With PBEsol + transition-state theory with r²SCAN vibrations, we obtain for LuSi (space group Cmcm, No. 63) (0.2 atomic percent excess silicon) (remark: the same calculation in r2SCAN missed its lab check on diffusion in compounds; a lower path may exist) an Ea of the formula-unit net-transport diffusivity (not tracer) at 300 °C, ∥ a of 3.31 eV, a log10 Da of whole formula units (Da in cm²/s, net transport along a, not tracer) at 100 °C of -46.8, a log10 Da of whole formula units (Da in cm²/s, net transport along a, not tracer) at 300 °C of -31.2 and a log10 Da of whole formula units (Da in cm²/s, net transport along a, not tracer) at 400 °C of -26.9.
Calculations on Ru2Si (space group Pnma, No. 62) (0.2 atomic percent excess ruthenium) with RPBE + transition-state theory with r²SCAN vibrations (remark: the same calculation in r2SCAN missed its lab check on diffusion in compounds; a lower path may exist) yield a diffusion activation energy Q in the c direction at 300 °C for net transport of entire formula units (not tracer diffusion) of 4.23 eV, a lg(D∥c/(cm²/s)) for net, non-tracer transport of complete formula units, T = 100 °C of -54.4, a lg(D∥c/(cm²/s)) for net, non-tracer transport of complete formula units, T = 300 °C of -34.8 and a lg(D∥c/(cm²/s)) for net, non-tracer transport of complete formula units, T = 400 °C of -29.3.